* Sc2WCoOs4B2 (P2/m): r2SCAN meta-GGA shear strain at the peak stress 29 %, ideal shear strength of the (001) planes along a 17.0 GPa
* Ti3CdC2 (P-3m1): r2SCAN meta-GGA shear strain at the peak stress 14 %, ideal shear strength of the (001) planes along a 5.5 GPa